DFT results

| Crystal | Space group | Case | Method | Remark | Result |
|---|---|---|---|---|---|
| β-Si₃N₄ | - | point defect Er_Si, q = -1, defect density 1×10²⁰ cm⁻³, without phonon-carrier scattering, orientational average | HSE06 (partly with r2SCAN force constants) + T-matrix and Boltzmann transport | the same calculation in r2SCAN missed its lab check on dopants that give free carriers; the defect's scattering is probably a little low; this method makes the pure crystal's conductivity far too high | phonon thermal conductivity at 300 K with mean free paths limited to 20 nm by boundary scattering 15.9 W/m·K; phonon thermal conductivity at 300 K with mean free paths limited to 100 nm by boundary scattering 26.2 W/m·K; phonon thermal conductivity at 300 K with mean free paths limited to 1000 nm by boundary scattering 34.8 W/m·K |
| α-cristobalite SiO2(101) with 4.9 single silanols per nm² | - | C atom (in a molecule with no bond to the surface; bonded to 3 F and C; one of 2 alike) of intact adsorbed hexafluoroacetylacetone (enol), coverage 0.61 per nm² | r2SCAN ΔSCF on r2SCAN+rVV10 geometries | its lab check passed, but had no case like this | E_B(C 1s) (adsorbate-free surface E_vac = 0, calibrated to one experimental line) 298.78 eV |
| Σ35 (513)[11-2] symmetric tilt grain boundary in CsCl-type RuAl | - | - | r2SCAN + Landauer transport | this method missed its lab check on pure metals' clean boundaries | RA 1.19 fΩ m²; electron reflection coefficient R (mean) 61.8 %; Landauer G/A 0.5172 ×10¹⁵ S/m² |
| tetragonal strontium copper silicide (SrCu₂Si₂) | I4/mmm, no. 139 | structure optimized with r2SCAN | r2SCAN + Boltzmann transport with a constant mean free path | this method missed its lab check; the bands' parts of the mean Hall coefficient nearly cancel, so unequal scattering could change even its sign | n_H(295 K) from the magnitude of the mean Hall coefficient 18.6 ×10²² cm⁻³; Hall mobility at 295 K divided by the mean free path in nm 0.269 cm²/(V s) |
| O-precovered Ru(0001) (0.25 ML, hcp sites, 2×2) | - | Br atom (bonded to 3 Ru of the surface; one of 2 alike) of reacted SiBr4 (split into Br2Si (on O and Ru) and 2 × Br (on Ru)), at a coverage of 0.99/nm² | r2SCAN on r2SCAN+rVV10 geometries | other products may be lower | ground-state QTAIM charge of Br -0.27 e; Bader charge of Br with the core hole (hole charge included) 0.09 e; ΔN_Bader of the adsorbate (core-hole state minus ground state, overestimates charge transfer) 0.71; max–min spread in initial-state Br 3d5/2 chemical shifts among like atoms 0.14 eV |
| amorphous In-Zn oxide (In:Zn = 1:5) | - | O atom (neighbours Zn at 1.93 Å (which has 4 O), Zn at 1.96 Å (4 O), In at 2.12 Å (5 O); 2.46 Å from the defect) at interstitial H (charge -1; as H on metal; nearest metals Zn at 1.6 Å, Zn at 1.7 Å, Zn at 2.7 Å, Zn at 2.8 Å and In at 2.8 Å) | r2SCAN ΔSCF | not checked against measurements; a learned potential made the glass; usually not the lowest form at this charge; without the cell's charged background, about 0.2 eV higher per unit of positive charge | oxygen 1s core-level binding energy minus its mean value in the film without defects -0.41 eV |
| SiC | P63mc | Si vacancy at the threading edge (a-type) dislocation, 4H polytype, Burgers vector 1/3⟨11-20⟩, line along [0001], glide plane (1-100), lowest core structure found, one defect per 10.1 Å of line | HSE06 on r2SCAN geometries | not checked against measurements; a neighbour fills the vacancy at the core or in the bulk | ground-state charge of the core-segregated defect with E_F at the middle of the band gap 0.00 e; most stable charge state in the bulk with the Fermi level at mid-gap 1 e; ε(+1/0) − E_VBM,bulk at the core 1.19 eV; Fermi level above the bulk VBM at which the defect in the bulk changes between charge states +2 and +1 1.27 eV; Fermi level above the bulk VBM at which the defect in the bulk changes between charge states +1 and -1 2.06 eV; Fermi level above the bulk VBM at which the defect in the bulk changes between charge states -1 and -2 2.46 eV |
| an isolated pair of neutral C and Cr atoms | - | lowest electronic state found, relative to the separate atoms | scalar-relativistic r2SCAN | not checked against measurements | pair potential V(r) at r = 0.1 Å 10411.3 eV; pair potential V(r) at r = 0.125 Å 7285.3 eV; pair potential V(r) at r = 0.15 Å 5341.8 eV; pair potential V(r) at r = 0.2 Å 3100.1 eV; pair potential V(r) at r = 0.25 Å 1922.3 eV; pair potential V(r) at r = 0.3 Å 1261.2 eV |